DFT results

Task: estimate the GLLB-SC result for WMoSe4 (tungsten molybdenum selenide) (P-6m2).
Answer: hole mass (harmonic mean over directions) 0.925 m_e

Q: What does DFT-r2SCAN give for Pb2OF2 (C2/m) (at the lattice parameters of Sn2OF2) (remark: doubtful)?
A: The hole mass (harmonic mean over directions) is 1.017 m_e.

Q: What does DFT-PBEsol give for Ga3AlIn2N6 (gallium aluminum indium nitride) (P31m) (+3% [1-100] uniaxial strain, lateral dimensions fixed)?
A: The hole mass (harmonic mean over directions) is 0.344 m_e, the energy relative to the unstrained cell is 9.708 meV/atom and the uniaxial stress, positive in tension is 8.127 GPa.

Q: What does GLLB-SC give for ZrCl4 (zirconium chloride) (P2/c) (at a pressure of 8 GPa) (remark: doubtful)?
A: The hole mass (harmonic mean over directions) is 1.236 m_e.

Q: What does DFT-PBE give for GeSc2SeTe3 (Imm2) (biaxial ε∥ = +1.5%, (100) plane)?
A: The hole mass (harmonic mean over directions) is 0.343 m_e, the energy relative to the unstrained cell is 3.972 meV/atom and the mean in-plane stress, positive in tension is 1.442 GPa.

Q: What does DFT (LDA) give for In2Ga2P3As (Pmm2)?
A: The hole mass (harmonic mean over directions) is 0.107 m_e.

Task: estimate the vdW-DF-cx result for InAlP2 (R3m).
Answer: hole mass (harmonic mean over directions) 0.298 m_e

Task: estimate the revPBE result for LaYSc2O6 (P4/mmm).
Answer: hole mass (harmonic mean over directions) 0.721 m_e

Task: estimate the DFT-r2SCAN result for Na2Zn2O3 (sodium zinc oxide) (P4_32_12) (biaxial ε∥ = +1%, (100) plane).
Answer: hole mass (harmonic mean over directions) 1.007 m_e, energy relative to the unstrained cell 0.988 meV/atom and mean in-plane stress, positive in tension 1.297 GPa

Task: estimate the DFT-PBEsol result for Ge2SbS2I3 (Cmcm) (at a pressure of 1 GPa) (remark: doubtful).
Answer: hole mass (harmonic mean over directions) 1.397 m_e

Task: estimate the GLLB-SC result for MgZn3Se4 (magnesium zinc selenide) (P3m1).
Answer: hole mass (harmonic mean over directions) 0.361 m_e

Task: estimate the DFT-r2SCAN result for rutile ZnF2 (uniaxial strain ε = -3% along [001]) (remark: doubtful).
Answer: hole mass (harmonic mean over directions) 1.712 m_e

Task: estimate the PBE+D4 result for Ga2AlN3 (gallium aluminum nitride) (P6_3mc) (strained +3.38% in shear between [0001] and [11-20]).
Answer: hole mass (harmonic mean over directions) 0.545 m_e

Q: What does DFT (LDA) give for BaSc2HfO6 (barium scandium hafnium oxide) (P4/mmm) (remark: doubtful)?
A: The hole mass (harmonic mean over directions) is 0.975 m_e.

Task: estimate the DFT-r2SCAN result for SnTi3O8 (tin titanium oxide) (P-4) (remark: doubtful).
Answer: hole mass (harmonic mean over directions) 2.946 m_e

Task: estimate the DFT (LDA) result for fluorite ThO2 (biaxial ε∥ = -1%, (001) plane) (remark: doubtful).
Answer: hole mass (harmonic mean over directions) 1.196 m_e